DFT results

| Crystal | Space group | Case | Functional | Remark | Result | expt. |
|---|---|---|---|---|---|---|
| orthorhombic ordered Ba₀.₅Ca₀.₅TiO₃ | Imm2, No. 44 | uniaxially strained by -3% along [100], zero transverse strain | AM05 | - | calculated band gap 2.35 eV | - |
| monoclinic Sn₄Cu₃Au | P2/m, No. 10 | - | MACE-MPA-0 (machine-learned potential) | - | volume 20.6 Å³ per atom | - |
| GaAlP2 | F-43m | - | LDA | doubtful: it includes the strain energy of another functional's geometry | energy relative to the R3m order 0.008 meV/atom | - |
| Zr3Ti3Hg2 | R32 | - | vdW-DF-C09 | without LO-TO splitting | highest zone-center phonon 300 cm⁻¹ | - |
| Al2SeS | R3m | - | PBE+D3(BJ) | - | lowest optical phonon at the zone centre (negative if imaginary) 73.44 cm⁻¹ | - |
| tetragonal ordered Mg₀.₄Zn₀.₆O | I4̄m2, No. 119 | uniaxially strained by +1.5% along [001], zero transverse strain | LDA | - | calculated band gap 1.24 eV | Mg0.4Zn0.6O (alloy, wurtzite, P63mc): optical gap 4.35 eV (film, 298 K, approximate, excitonic absorption edge, barrier layers, optical transmittance) |
| L11 CuPt | R-3m | - | GGA-PBEsol | - | volume 13.3 Å³ per atom | - |
| monoclinic ordered Zr₀.₅Ti₀.₅O₂ | P2/c, No. 13 | - | PET-OMat-S (machine-learned potential) | - | volume 13.2 Å³ per atom | - |
| tetragonal SnRb₂Br₄Cl₂ | I4/mmm, No. 139 | - | AM05 | - | calculated band gap 1.35 eV | - |
| cubic CuIn₂ | Fm3̄m, No. 225 | at p = 20 GPa | optB88-vdW | - | density of states within about 0.2 eV of the Fermi level 0.282 states/eV per atom; mean Fermi velocity 13.65 10⁵ m/s | - |
| TiSiC2 | P63mc | +0.8% biaxial strain in the (11-20) plane | SCAN | - | volume 11.8 Å³ per atom | - |
| cubic InBSBr₄ | F4̄3m, No. 216 | - | GGA-PBE | - | volume 32.7 Å³ per atom | - |
| rhombohedral AlInSe₃ | R3̄, No. 148 | - | PET-OMAD-S (machine-learned potential) | - | lowest optical phonon at the zone centre (negative if imaginary) 57.20 cm⁻¹ | - |
| tetragonal ordered Hf₀.₅Zr₀.₅Se₂ | I4₁/a, No. 88 | - | GGA-PBEsol | - | volume 23.3 Å³ per atom | - |
| trigonal SnHfSSe₃ | P3m1, No. 156 | - | SevenNet-l3i5+D3(BJ) (machine-learned potential) | - | bulk modulus 37 GPa | - |
| rhombohedral ordered AlP₀.₅As₀.₅ | R3m, No. 160 | - | SevenNet-l3i5 (machine-learned potential) | - | lowest optical phonon at the zone centre (negative if imaginary) 63.80 cm⁻¹ | - |